DFT results

We ran r2SCAN-D4//ωB97X-D3(BJ) on gaseous RuBr2(CO)4 (name: dibromotetracarbonylruthenium) (remark: not checked against measurements) and found that its IE_v is 8.91 eV, its IE_ad is 8.64 eV, its vertical first electron affinity is 1.17 eV, its adiabatic electron affinity (AEA) with the anion as a loose complex of fragments is 1.80 eV and its VDE of the anion (dissociated into weakly bound fragments) is 3.18 eV. We ran ωB97X-D3(BJ) on gaseous CoS (name: cobalt monosulfide) and found that its Hirshfeld charge on Co is 0.30 e, its Hirshfeld charge on S is -0.30 e, its Hirshfeld spin population on the Co atom is 2.27 and its Hirshfeld spin population on the S atom is 0.73.